First-principles data

LDA predicts that the (10$\bar{1}$0) surface of TiO (titanium monoxide) in P$\bar{6}$2m (11.4 Å film) has a mean distance to the closest neighbouring atom of 1.988 angstrom, a separation of the film's two opposite outermost atomic planes of 9.586 angstrom and a shortest interatomic contact of 1.947 angstrom.
PBE predicts that an Al substitutional on Si in MnP-type iridium monosilicide in Pnma (1 in 16) has a substitution energy E$_{sub}$ of 0.12 eV.
PBE+D3(BJ) predicts that the (100) surface of Mg$_{3}$SSe$_{2}$ in I$\bar{4}$m2 (8.3 Å film) has a computed minimum direct band gap of 2.890 eV.
HSE06 predicts that SnGeSi14 in P-4m2 has a computed largest eigenvalue gap in the neighborhood of the Fermi level of 0.896 eV and a computed energy gap between occupied and unoccupied states of 0.896 eV.
MACE-MPA-0 (machine-learned potential) predicts that the (11$\bar{2}$0) surface of PtPdNi$_{2}$Si$_{2}$ in P3m1 (7.7 Å film) has a surface energy per unit area of 1.37 J/m2.
r²SCAN predicts that ScIn$_{2}$AlGa$_{2}$N$_{6}$ in Cm has a unit-cell parameter a of 12.20 angstrom, a lattice constant b of 3.330 angstrom and a lattice parameter c of 7.952 angstrom.
PBE predicts that a (110) slab of FeRh (iron rhodium) (about 11 Å thick, with Zr for the outermost Fe) has an E$_{vac}$ − E$_{F}$ of 3.91 eV.
PBE predicts that the (110) surface of VTiTaC$_{3}$ in I4mm (8.6 Å film) has an E$_{vac}$ − E$_{F}$ of 3.90 eV.